DFT results

With r²SCAN+rVV10, we obtain for the reaction Si-CH3 + NH3 → Si-NH2 + CH4 of one molecule with one Si-CH3 bond in hydrogenated amorphous SiC with 42 atomic percent hydrogen (simulated as Si40C44H60) (at one 1.89 Å bond picked as typical, with the attacked Si bonded to 4 C, and the leaving C to 3 H and 1 Si at angles of 111°, 111° and 112° to the bond, in the product) (remark: the glass is a bond-switching model) a distance from the molecule-derived N to the attacked Si site of 1.74 Å.